First-principles data

* Nb2CN [Imm2], (100)-oriented surface, 4.5 Å thick film: r2SCAN DOS within ~0.2 eV of EF 0.720 states/eV per atom
* Ti2SiGe3 [C2]: rev-vdW-DF2 DOS within ~0.2 eV of EF 0.368 states/eV per atom
* beta-FeB, (010)-oriented surface, 5.9 Å thick film: PBE DOS within ~0.2 eV of EF 0.944 states/eV per atom, spin polarisation of the electronic states near the Fermi level -40.45 %, largest on-site spin moment 1.598 Bohr magnetons
* YAgSi (yttrium silver silicide) [P-62m]: PBE (remark: doubtful) DOS within ~0.2 eV of EF 0.158 states/eV per atom
* Hf2CuAl3 intermetallic [Cm], (010)-oriented surface, 8.6 Å thick film: PBEsol DOS within ~0.2 eV of EF 0.538 states/eV per atom
* HfN (hafnium nitride) [P63mc]: PBEsol DOS within ~0.2 eV of EF 0.664 states/eV per atom, mean Fermi velocity ⟨vF⟩ 4.303 10⁵ m/s
* Cu3Au-type AuAg3: WC DOS within ~0.2 eV of EF 0.275 states/eV per atom
* Y2BiO2 [I4/mmm], (100) surface, 5.8 Å film: r2SCAN (remark: doubtful) DOS within ~0.2 eV of EF 0.234 states/eV per atom